We ran DFT (LDA) on Hf3Te2 (#139) and found that its N(E) within ~0.4 eV of EF is 0.630 states/eV per atom.
When a substitutional S impurity at the Te site in K3TeH (#221) (site fraction 1/8) is calculated with DFT (LDA), the calculated largest spacing between adjacent energy levels near the Fermi level is 2.780 eV and the calculated E_LUMO − E_HOMO is 2.780 eV.
When a neutral vacancy on the Te sublattice (next to 3 In) in AgIn2Te3I (#1) (28-atom supercell, elemental reference states) is calculated with DFT-HSE06 (remark: doubtful: it includes the strain energy of another functional's geometry), the formation energy E_f is 2.29 eV.
We ran DFT-r2SCAN on the (100) surface of Ba2HfSe4 (I4/mmm) (10.2 Å film) and found that its E_vac − E_CBM is 3.16 eV.
When a (11-20) slab of RuIrNi2Al4 (#166) (film thickness 8.3 Å) is calculated with DFT-HSE06, the calculated band gap is 0.00 eV.
When a neutral Mo vacancy (site 2 of 2) in Mo2IrRh (Pmm2) (32-atom cell) is calculated with DFT-HSE06, the N(E) within ~0.4 eV of EF is 0.650 states/eV per atom.
When a substitutional P impurity at the N site in Zr2InN (#11) (site fraction 1/8) is calculated with HISS, the N(E) within ~0.4 eV of EF is 0.417 states/eV per atom.
We ran r2SCAN-L on a (0 1 0) slab of Ti3Ir2NiIn2Al (#38) (film thickness 19.0 Å) and found that its N(E) within ~0.2 eV of EF is 0.615 states/eV per atom.